DFT results

r²SCAN+rVV10 run on orthorhombic BaCeAuSe3 (Cmcm, no. 63) finished: mean Bader charge (Ba) = 1.46 e, mean Bader charge (Ce) = 1.79 e, mean Bader charge (Au) = -0.23 e, mean Bader charge (Se) = -1.01 e
r2SCAN run on monoclinic K8Pd3H8 (C2/m, no. 12) finished: mean Bader charge (K) = 0.76 e, mean Bader charge (Pd) = -0.61 e, mean Bader charge (H) = -0.53 e
r²SCAN+rVV10 run on CsMnSb (P4/nmm) finished: mean Bader charge (Cs) = 0.67 e, mean Bader charge (Mn) = 0.70 e, mean Bader charge (Sb) = -1.38 e
r2SCAN run on monoclinic Sr2Ca6Mg (C2/m, no. 12) finished: mean Bader charge (Sr) = 0.93 e, mean Bader charge (Ca) = 0.02 e, mean Bader charge (Mg) = -1.96 e
r2SCAN run on monoclinic Ti3Mn8In (Cm, no. 8) finished: mean Bader charge (Ti) = 1.15 e, mean Bader charge (Mn) = -0.40 e, mean Bader charge (In) = -0.23 e
r2SCAN run on rhombohedral Ca3YNi8 (R3m, no. 160) finished: mean Bader charge (Ca) = 1.24 e, mean Bader charge (Y) = 1.53 e, mean Bader charge (Ni) = -0.66 e
r2SCAN run on V4Al23 (P63/mmc) finished: mean Bader charge (V) = -0.37 e, mean Bader charge (Al) = 0.06 e
r2SCAN run on Li4SBr2 (P4122) finished: mean Bader charge (Li) = 0.90 e, mean Bader charge (S) = -1.74 e, mean Bader charge (Br) = -0.92 e
r2SCAN run on monoclinic CaZn2(O2)(PO4)2 (C2/c, no. 15) finished: mean Bader charge (Ca) = 1.68 e, mean Bader charge (Zn) = 1.40 e, mean Bader charge (P) = 3.88 e, mean Bader charge (O) = -1.22 e
r2SCAN run on tetragonal Li4Ag4Au (I4/mmm, no. 139) finished: mean Bader charge (Li) = 0.86 e, mean Bader charge (Ag) = -0.54 e, mean Bader charge (Au) = -1.28 e
r2SCAN run on tetragonal Mn2NbGa (P4/mmm, no. 123) finished: mean Bader charge (Mn) = -0.03 e, mean Bader charge (Nb) = 0.57 e, mean Bader charge (Ga) = -0.51 e
r2SCAN run on HfCoPtZn (F-43m) finished: mean Bader charge (Hf) = 1.73 e, mean Bader charge (Co) = -0.29 e, mean Bader charge (Pt) = -1.69 e, mean Bader charge (Zn) = 0.25 e
r²SCAN+rVV10 run on hexagonal Rb3As (trirubidium arsenide) (P63/mmc, no. 194) finished: mean Bader charge (Rb) = 0.66 e, mean Bader charge (As) = -1.99 e
r2SCAN run on orthorhombic Sr2MgCu (Amm2, no. 38) finished: mean Bader charge (Sr) = 1.17 e, mean Bader charge (Mg) = -0.25 e, mean Bader charge (Cu) = -2.09 e
r2SCAN run on MgZr3Co4 (R-3m) finished: mean Bader charge (Mg) = 1.55 e, mean Bader charge (Zr) = 1.37 e, mean Bader charge (Co) = -1.41 e
r2SCAN run on monoclinic Pd6PtBi2 (C2/m, no. 12) finished: mean Bader charge (Pd) = -0.16 e, mean Bader charge (Pt) = -0.48 e, mean Bader charge (Bi) = 0.72 e
r2SCAN run on rhombohedral Sr3Ce3NpN8 (R-3m, no. 166) finished: mean Bader charge (Sr) = 1.47 e, mean Bader charge (Ce) = 2.02 e, mean Bader charge (Np) = 2.26 e, mean Bader charge (N) = -1.59 e
r2SCAN run on orthorhombic Sr3BiO3Cl3 (Pnma, no. 62) finished: mean Bader charge (Sr) = 1.63 e, mean Bader charge (Bi) = 1.70 e, mean Bader charge (O) = -1.36 e, mean Bader charge (Cl) = -0.84 e
r2SCAN run on orthorhombic Cu5AgAl2 (Pbam, no. 55) finished: mean Bader charge (Cu) = -0.44 e, mean Bader charge (Ag) = -0.75 e, mean Bader charge (Al) = 1.48 e
r²SCAN+rVV10 run on tetragonal Na2BeGeTe4 (I-4, no. 82) finished: mean Bader charge (Na) = 0.85 e, mean Bader charge (Be) = 1.55 e, mean Bader charge (Ge) = 0.45 e, mean Bader charge (Te) = -0.93 e
r2SCAN run on monoclinic Ag3PdF7 (Cm, no. 8) finished: mean Bader charge (Ag) = 0.85 e, mean Bader charge (Pd) = 1.79 e, mean Bader charge (F) = -0.62 e
r2SCAN run on Hf2Co3Ru (P63/mmc) finished: mean Bader charge (Hf) = 1.48 e, mean Bader charge (Co) = -0.55 e, mean Bader charge (Ru) = -1.31 e
r2SCAN run on tetragonal Ag9In2Ga (P4/mmm, no. 123) finished: mean Bader charge (Ag) = -0.13 e, mean Bader charge (In) = 0.44 e, mean Bader charge (Ga) = 0.25 e
r2SCAN run on orthorhombic TaO2 (tantalum(IV) oxide) (Pbca, no. 61) finished: mean Bader charge (Ta) = 2.57 e, mean Bader charge (O) = -1.28 e